amorphous In-Ga-Zn oxide (In:Ga:Zn = 1:4:1), Ga atom (bonded to 4 O at 1.83 to 1.92 Å), defect-free, quenched sample 3 / LAK on r²SCAN geometries (remark: such values missed their lab check; a learned potential made the glass) / quadrupole interaction constant C_Q of the ⁷¹Ga nucleus: 13.2 MHz
a-In–Ga–Zn–O with cation ratio In:Ga:Zn = 1:1:2, Ga atom (bonded to 4 O; 3.84 Å from the defect) at interstitial H (charge -1; as a hydroxyl; nearest metals Zn at 2.5 Å, Zn at 2.6 Å, Ga at 2.7 Å, In at 2.9 Å and Zn at 3.0 Å) / r²SCAN (remark: such values missed their lab check; a learned potential made the glass; metals trap two of the electrons, and in HSE06 such forms are almost never as stable as charge +1; includes a lasting rearrangement of the glass) / quadrupole interaction constant C_Q of the ⁷¹Ga nucleus: 10.9 MHz / EFG asymmetry parameter η: 0.09
amorphous ternary oxide containing indium and gallium in a mole ratio of 1 to 5, Ga atom (neighbours O at 1.83, 1.97, 1.99, 2.00, 2.08 and 2.26 Å; nearest metal Ga at 2.83 Å; 2.69 Å from the defect) at interstitial H (charge +1; as a hydroxyl; nearest metals Ga at 2.4 Å, Ga at 2.6 Å, Ga at 2.7 Å, In at 2.8 Å and In at 2.9 Å) / r²SCAN (remark: such values missed their lab check; a learned potential made the glass) / quadrupole interaction constant C_Q of the ⁷¹Ga nucleus: 27.2 MHz / EFG asymmetry parameter η: 0.74
amorphous ternary oxide containing gallium and zinc in a mole ratio of 1 to 1, Ga atom (bonded to 4 O at 1.84 to 1.86 Å), sample 8, generated by quenching, no defect introduced / LAK on r²SCAN geometries (remark: such values missed their lab check; a learned potential made the glass) / quadrupole interaction constant C_Q of the ⁷¹Ga nucleus: 8.4 MHz
non-crystalline Ga$_{2}$O$_{3}$, Ga atom (bonded to 5 O; 3.39 Å from the defect) at interstitial H (charge -1; as H on metal; nearest metals Ga at 1.5 Å, Ga at 2.6 Å, Ga at 2.6 Å, Ga at 2.7 Å and Ga at 3.4 Å) / LAK on r²SCAN geometries (remark: such values missed their lab check; a learned potential made the glass; usually not the lowest form at this charge) / quadrupole interaction constant C_Q of the ⁷¹Ga nucleus: -27.2 MHz
amorphous ternary oxide containing indium and gallium in a mole ratio of 1 to 2, Ga atom (bonded to 5 O; 3.65 Å from the defect) at an O vacancy (charge +2; the missing O was bonded to 2 Ga; nearest metals Ga at 1.9 Å, Ga at 2.7 Å, Ga at 2.8 Å, In at 2.8 Å and Ga at 3.1 Å) / r²SCAN (remark: such values missed their lab check; a learned potential made the glass) / quadrupole interaction constant C_Q of the ⁷¹Ga nucleus: 20.7 MHz / EFG asymmetry parameter η: 0.49
amorphous ternary oxide containing gallium and zinc in a mole ratio of 5 to 1, Ga atom (bonded to 6 O; 3.61 Å from the defect) at an O vacancy holding two H (charge +2; as one H on metal and a hydroxyl; the missing O was bonded to 3 Ga; nearest metals Ga at 1.8 Å, Ga at 1.8 Å, Ga at 2.5 Å, Ga at 3.3 Å and Ga at 3.4 Å) / LAK on r²SCAN geometries (remark: such values missed their lab check; a learned potential made the glass) / quadrupole interaction constant C_Q of the ⁷¹Ga nucleus: 27.6 MHz
amorphous ternary oxide containing gallium and zinc in a mole ratio of 1 to 2, Ga atom (bonded to 4 O; 3.33 Å from the defect) at an O vacancy (charge +2; the missing O was bonded to 1 Ga and 2 Zn; nearest metals Zn at 1.7 Å, Ga at 2.6 Å, Zn at 3.1 Å, Zn at 3.2 Å and Ga at 3.3 Å) / LAK on r²SCAN geometries (remark: such values missed their lab check; a learned potential made the glass) / quadrupole interaction constant C_Q of the ⁷¹Ga nucleus: 18.3 MHz
amorphous ternary oxide containing indium and gallium in a mole ratio of 1 to 1, Ga atom (with a share of the trapped electrons; neighbours O at 1.91, 1.93 and 1.98 Å; nearest metal Ga at 2.45 Å; 2.26 Å from the defect) at an O vacancy holding one H (charge -1; as H on metal; the missing O was bonded to 2 In and 2 Ga; nearest metals Ga at 2.3 Å, In at 2.3 Å, Ga at 2.5 Å, In at 2.7 Å and Ga at 2.8 Å) / HSE06 on r²SCAN geometries (remark: such values missed their lab check; a learned potential made the glass; it may ionize in a larger cell; metals trap two of the electrons, and in HSE06 such forms are almost never as stable as charge +1) / quadrupole interaction constant C_Q of the ⁷¹Ga nucleus: -29.6 MHz / EFG asymmetry parameter η: 0.31
a-In–Ga–Zn–O with cation ratio In:Ga:Zn = 3:2:1, Ga atom (bonded to 5 O; 2.49 Å from the defect) at an O vacancy holding two H (charge +2; as one H on metal and a hydroxyl; the missing O was bonded to 2 In and 2 Ga; nearest metals Ga at 1.7 Å, In at 2.3 Å, In at 2.4 Å, Ga at 2.6 Å and In at 3.5 Å) / r²SCAN (remark: such values missed their lab check; a learned potential made the glass) / quadrupole interaction constant C_Q of the ⁷¹Ga nucleus: -18.5 MHz / EFG asymmetry parameter η: 0.69
amorphous In-Ga-Zn oxide (In:Ga:Zn = 1:2:1), Ga atom (bonded to 4 O; 3.77 Å from the defect) at an O vacancy holding one H (charge -1; as H on metal; the missing O was bonded to 2 In and 1 Ga; nearest metals Zn at 1.6 Å, Ga at 1.7 Å, In at 2.3 Å, In at 2.5 Å and In at 3.7 Å) / r²SCAN (remark: such values missed their lab check; a learned potential made the glass; metals trap two of the electrons, and in HSE06 such forms are almost never as stable as charge +1) / quadrupole interaction constant C_Q of the ⁷¹Ga nucleus: -14.1 MHz / EFG asymmetry parameter η: 0.69
non-crystalline InGaZnO$_{4}$, Ga atom (neighbours O at 1.86, 1.90 and 1.90 Å; H at 1.54 Å; nearest metal Ga at 3.16 Å; 1.54 Å from the defect) at an O vacancy with one H 2.3 Å away (charge -1; as H on metal; the missing O was bonded to 1 In and 2 Ga; the metals nearest to the vacant site are Ga at 1.5 Å, Zn at 1.6 Å, Zn at 2.3 Å, Ga at 2.5 Å and Ga at 3.0 Å) / LAK on r²SCAN geometries (remark: such values missed their lab check; a learned potential made the glass; metals trap two of the electrons, and in HSE06 such forms are almost never as stable as charge +1) / quadrupole interaction constant C_Q of the ⁷¹Ga nucleus: -27.1 MHz / EFG asymmetry parameter η: 0.35